Calculated properties

* KMoO(PO4)Cl (P4/nmm): r²SCAN+U number of electrons in occupied 2p states per O atom 4.9, barycentre of the filled part of the O 2p band referenced to the valence band edge E_v -4.01 eV, number of electrons in occupied 3p states per Cl atom 5.6, barycentre of the filled part of the Cl 3p band referenced to the valence band edge E_v -1.67 eV
* Mg₂Ag₃In (C2/c, no. 15): r2SCAN number of electrons in occupied 4d states per Ag atom 9.8, occupied Ag 4d band center relative to the Fermi level -5.48 eV, number of electrons in occupied 5s states per In atom 1.4, occupied In 5s band center relative to the Fermi level -6.06 eV, number of electrons in occupied 5p states per In atom 2.8, occupied In 5p band center relative to the Fermi level -3.53 eV
* V₂FeRh (P4/mmm, no. 123): r2SCAN modulus of elasticity in shear 81.1 GPa, elastic modulus 209 GPa, Poisson ratio 0.29, crystallographic density D_x 8.19 g cm⁻³, incompressibility K 164 GPa, universal anisotropy factor A_U 0.51
* Mg₂Pd₉Bi (P4/mmm, no. 123): r2SCAN imaginary part of the interband dielectric function at 0.5 eV 73, imaginary part of the interband dielectric function at 0.75 eV 55, imaginary part of the interband dielectric function at 1 eV 41, imaginary part of the interband dielectric function at 1.25 eV 35, imaginary part of the interband dielectric function at 1.5 eV 34, imaginary part of the interband dielectric function at 2 eV 25
* SrPt₅Al₂ (Immm, no. 71): r2SCAN imaginary part of the interband dielectric function at 3 eV 14, imaginary part of the interband dielectric function at 5 eV 4.6
* C6H8N2 (P21/c): r²SCAN+rVV10 C11 15.0 GPa, C12 9.8 GPa, C13 6.9 GPa, C22 15.8 GPa, C23 10.5 GPa, C33 28.9 GPa
* CsHo(SeO4)2 (P-3): r²SCAN shifted to the HSE06 gap (remark: 4f levels left out) direct-transition absorption onset at α = 1 × 10⁴ cm⁻¹ 6.80 eV, calculated absorption onset energy minus bandgap 0.57 eV, direct-transition absorption onset at α = 10 × 10⁴ cm⁻¹ 7.30 eV, direct optical absorption coefficient α at λ = 589 nm 0.00 per μm, ideal solar cell efficiency for a 0.5 μm thick absorber with direct absorption only 0.0 %
* FeCoNi2 (I4/mmm): r2SCAN density of states at the Fermi energy 0.58 per eV per atom
* Cs₂Sc₂Sb₂O₇ (P3̄m1, no. 164): r2SCAN energy offset between the first and second valence bands 0.10 eV
* La2SnO2S3 (Pnma): r2SCAN number of electrons in occupied 5d states per La atom 1.3, barycentre of the filled part of the La 5d band referenced to the valence band edge E_v -2.31 eV, number of electrons in occupied 4f states per La atom 0.2, barycentre of the filled part of the La 4f band referenced to the valence band edge E_v -1.43 eV, number of electrons in occupied 5s states per Sn atom 1.2, barycentre of the filled part of the Sn 5s band referenced to the valence band edge E_v -8.09 eV
* CoNi₂RhIr (P2₁/m, no. 11): r2SCAN avg. Bader charge (Co) 0.34 e, avg. Bader charge (Ni) 0.09 e, avg. Bader charge (Rh) -0.16 e, avg. Bader charge (Ir) -0.37 e
* Ca₃Cd₂O₅ (C2/m, no. 12): r²SCAN + spin-orbit coupling spin-orbit-induced spin splitting in the valence band 0.00 meV, valence-band spin-splitting constant 0.00 eV Å, conduction-band spin splitting 0.00 meV, spin-splitting parameter α of the conduction band 0.00 eV Å
* La2MgPd3Sn4 (P-4m2): r2SCAN absorption cross section per unit volume of a small sphere in water from 400 to 700 nm 20 μm²/μm³, absorption cross section per unit volume of a small sphere in water from 700 to 1350 nm 7.8 μm²/μm³
* CsKCa2As2 (P4mm): r²SCAN+rVV10 volume 35 Å³ per atom
* Ba₂MnAs₂ (Ibam, no. 72): r²SCAN+rVV10 band gap pressure coefficient -48.8 meV/GPa, calculated band-gap deformation potential dE_g/d ln V 2.09 eV, calculated derivative of the smallest direct gap with respect to ln V 2.09 eV, relative change in magnetic moment per unit volumetric strain, (dM/M)/(dV/V) 0.22, incompressibility K 42.9 GPa
* Mg₂Pt₄In₃ (Cmce, no. 64): r2SCAN product of resistivity and electron mean free path along the least favourable axis 25.2 ×10⁻¹⁶ Ω m²
* RbCeSiS₄ (P2₁, no. 4): r²SCAN+rVV10 minimum Si–S interatomic distance 2.10 Å, minimum Ce–S interatomic distance 2.87 Å, minimum Rb–S interatomic distance 3.35 Å
* SrRhAl₉ (P6₃/mmc, no. 194): r2SCAN EFG V_zz (Sr) -1.75 ×10²¹ V/m², strontium electric field gradient (EFG) asymmetry parameter 0.00, magnitude of the Sr quadrupole coupling constant 12.9 MHz, highest Sr NQR frequency 2.15 MHz, EFG V_zz (Rh) -0.90 ×10²¹ V/m², rhodium electric field gradient (EFG) asymmetry parameter 0.00
* ScMgNiZn (F4̄3m, no. 216): r2SCAN imaginary part of the interband dielectric function at 0.5 eV 103, imaginary part of the interband dielectric function at 0.75 eV 50, imaginary part of the interband dielectric function at 1 eV 19, imaginary part of the interband dielectric function at 1.25 eV 10, imaginary part of the interband dielectric function at 1.5 eV 8.8, imaginary part of the interband dielectric function at 2 eV 9.6
* Na2Cd(SeO4)2·2H2O (P21/c): r²SCAN + spin-orbit coupling spin-orbit-induced spin splitting in the valence band 0.00 meV, valence-band spin-splitting constant 0.00 eV Å, conduction-band spin splitting 0.00 meV, spin-splitting parameter α of the conduction band 0.00 eV Å
* As8Te9 (R-3m): HSE06 calculated E_g (with SOC) 0.00 eV
* CaV₅O₇ (P2₁/m, no. 11): r²SCAN+U band gap pressure coefficient -2.4 meV/GPa, calculated band-gap deformation potential dE_g/d ln V 0.43 eV, calculated derivative of the smallest direct gap with respect to ln V 0.42 eV, relative change in magnetic moment per unit volumetric strain, (dM/M)/(dV/V) 0.25, incompressibility K 181 GPa
* Zr₉Mo₄Ir (P6₃/mmc, no. 194): r2SCAN Re(ε) at 633 nm -5.1, imaginary part of the dielectric constant at a wavelength of 633 nm 27
* Gd2Re3Si5 (P4/mnc): r2SCAN calculated E_g (with SOC) 0.00 eV